Computed values

Within r²SCAN+rVV10, an α-PbO$_{2}$-type TiO$_{2}$ supercell (12 formula units) containing 2 Gd on the Ti sublattice and 1 oxygen vacancy (stress-free P1 structure, lowest-energy arrangement identified) (remark: not checked against measurements; the α-PbO2-type cell is partly reconstructed; the α-PbO2-type cell's phonons weren't tested) is found to have a shortest lattice constant of 4.650 Å, a middle lattice constant of 5.045 Å, a longest lattice constant of 5.600 Å, a volume per formula unit of 32.79 Å³ and a largest displacement from an ideal site of 0.78 Å.

α-PbO2-type TiO2 with 5 Hf for Ti in 8 formula units (one quasi-random cell, stress-free, space group P1) was studied in r²SCAN+rVV10 (remark: not checked against measurements; the α-PbO2-type cell's phonons weren't tested), where its shortest lattice constant equals 4.792 Å, its middle lattice constant equals 5.065 Å, its longest lattice constant equals 5.636 Å, its volume per formula unit equals 34.20 Å³ and its largest displacement from an ideal site equals 0.23 Å.

brookite TiO$_{2}$ with 1 substitutional Mg_Ti and 1 V_O in 16 formula units (stress-free P1 structure, lowest-energy arrangement identified) was studied in r²SCAN+rVV10 (remark: not checked against measurements; the brookite cell's phonons weren't tested), where its shortest lattice constant equals 5.149 Å, its middle lattice constant equals 5.446 Å, its longest lattice constant equals 9.171 Å, its volume per formula unit equals 32.15 Å³ and its largest displacement from an ideal site equals 0.25 Å.

α-PbO2-type TiO2 with 2 Nd for Ti and 1 O vacancy in 16 formula units (lowest arrangement found, stress-free, space group P1) was studied in r²SCAN+rVV10 (remark: not checked against measurements; the α-PbO2-type cell is partly reconstructed; the α-PbO2-type cell's phonons weren't tested), where its shortest lattice constant equals 4.715 Å, its middle lattice constant equals 5.029 Å, its longest lattice constant equals 5.445 Å, its volume per formula unit equals 32.23 Å³ and its largest displacement from an ideal site equals 1.87 Å.

Sb/N co-substituted TiO$_{2}$ (α-PbO$_{2}$ type, 8 f.u., 2 Sb replacing Ti and 2 N replacing O) (lowest arrangement found, stress-free, space group Pc) was studied in r²SCAN+rVV10 (remark: not checked against measurements; the α-PbO2-type cell's phonons weren't tested), where its shortest lattice constant equals 4.580 Å, its middle lattice constant equals 4.975 Å, its longest lattice constant equals 5.549 Å, its volume per formula unit equals 31.61 Å³ and its largest displacement from an ideal site equals 0.12 Å.

F-doped anatase TiO$_{2}$ with 4 F substituting for O and 1 titanium vacancy per 16 formula units (stress-free C2 structure, lowest-energy arrangement identified) was studied in r²SCAN+rVV10 (remark: not checked against measurements), where its shortest lattice constant equals 3.791 Å, its middle lattice constant equals 3.791 Å, its longest lattice constant equals 9.436 Å, its volume per formula unit equals 33.90 Å³ and its largest displacement from an ideal site equals 0.27 Å.

Within r²SCAN+rVV10, 4H-CaZrO$_{3}$ (space group P31c, zero stress) (remark: not checked against measurements; the 4H hexagonal cell's phonons weren't tested) is found to have a shortest lattice constant of 5.657 Å, a middle lattice constant of 5.657 Å, a longest lattice constant of 10.103 Å, a volume per formula unit of 69.99 Å³ and a largest displacement from an ideal site of 1.27 Å.

Within r²SCAN+rVV10, α-PbO2-type TiO2 with 2 Lu for Ti and 1 O vacancy in 8 formula units (lowest arrangement found, stress-free, space group P1) (remark: not checked against measurements; the α-PbO2-type cell is probably only metastable; the α-PbO2-type cell is partly reconstructed; the α-PbO2-type cell's phonons weren't tested) is found to have a shortest lattice constant of 4.686 Å, a middle lattice constant of 5.043 Å, a longest lattice constant of 5.325 Å, a volume per formula unit of 31.37 Å³ and a largest displacement from an ideal site of 0.89 Å.

Within r²SCAN+rVV10, anatase TiO2 with 2 Y for Ti and 2 interstitial H in 8 formula units (lowest arrangement found, stress-free, space group P1) (remark: not checked against measurements; the anatase cell is partly reconstructed) is found to have a shortest lattice constant of 3.597 Å, a middle lattice constant of 3.805 Å, a longest lattice constant of 10.919 Å, a volume per formula unit of 36.84 Å³ and a largest displacement from an ideal site of 1.45 Å.

PbSnO$_{3}$ with the ilmenite structure (space group R$\bar{3}$, zero stress) was studied in r²SCAN+rVV10 (remark: not checked against measurements; the ilmenite-type cell's phonons weren't tested), where its shortest lattice constant equals 5.443 Å, its middle lattice constant equals 5.443 Å, its longest lattice constant equals 19.169 Å, its volume per formula unit equals 81.96 Å³ and its largest displacement from an ideal site equals 0.41 Å.

an α-PbO$_{2}$-type TiO$_{2}$ supercell (12 formula units) containing 2 Nd on the Ti sublattice and 1 oxygen vacancy (stress-free P1 structure, lowest-energy arrangement identified) was studied in r²SCAN+rVV10 (remark: not checked against measurements; the α-PbO2-type cell is partly reconstructed; the α-PbO2-type cell's phonons weren't tested), where its shortest lattice constant equals 4.982 Å, its middle lattice constant equals 5.178 Å, its longest lattice constant equals 5.390 Å, its volume per formula unit equals 33.78 Å³ and its largest displacement from an ideal site equals 1.37 Å.

Within r²SCAN+rVV10, TiO$_{2}$:Hf (α-PbO$_{2}$ structure, 6 Hf_Ti in the 8-f.u. cell) (one quasi-random cell, stress-free, space group Pc) (remark: not checked against measurements; the α-PbO2-type cell's phonons weren't tested) is found to have a shortest lattice constant of 4.829 Å, a middle lattice constant of 5.108 Å, a longest lattice constant of 5.659 Å, a volume per formula unit of 34.89 Å³ and a largest displacement from an ideal site of 0.19 Å.